First-principles data

[transition-state theory on HSE06-D3(BJ)//r2SCAN+rVV10] amorphous SiO2 with 1.4 free OH per nm², etch step (*O)SiF3 + HF(g) → *OH + SiF4(g) (HF breaking the last Si-O back bond; once the site has reacted with 2 HF), at the Si that starts bonded to F at 1.56, F at 1.57, F at 1.58 and O at 1.59 Å, whose 1.59 Å bond breaks, 1.45 nm² cell (remark: r2SCAN+rVV10 missed its lab check on barriers; one patch of a glass that a learned potential made; one site of one small amorphous model; the surface is metastable, as it has a lower form): common logarithm of the rate in s⁻¹ per empty site for crossing the barrier from the gas at 1 Torr and 25 °C = -9.7, common logarithm of the rate in s⁻¹ per empty site for crossing the barrier from the gas at 1 Torr and 250 °C = -4.5, common logarithm of the rate in s⁻¹ per empty site for crossing the barrier from the gas at 1 Torr and 600 °C = -1.6, decadic logarithm of the barrier-crossing rate constant in s⁻¹ from the adsorbed state at 25 °C = -5.5, decadic logarithm of the barrier-crossing rate constant in s⁻¹ from the adsorbed state at 250 °C = 2.5, decadic logarithm of the barrier-crossing rate constant in s⁻¹ from the adsorbed state at 600 °C = 6.8
[transition-state theory on RPBE//r2SCAN+rVV10] OH/H-terminated Si(100)-(2×1) (one of each per dimer, all OH on the same side of the dimer row), reaction O-H* + ZrCl4 → O-ZrCl3* + HCl (first ligand exchange), 1.18 nm² cell (remark: r2SCAN+rVV10 missed its lab check on barriers): log_10 r for barrier crossing from the gas phase (r in s⁻¹ per unoccupied site, p = 1 Torr, T = 400 °C) = -5.0